First-principles data

When Rh(acac) adsorbed on Rh(111) (acac: acetylacetonate) is calculated with rev-vdW-DF2, the shortest Rh(adsorbate)–Rh(surface) bond length is 2.52 Å, the nearest surface Rh distance from adsorbate C is 2.25 Å, the r_max(C–C), adsorbate-internal bonds is 1.50 Å, the r(Rh–O) within the adsorbate is 2.09 Å and the r(C–O) within the adsorbate is 1.26 Å.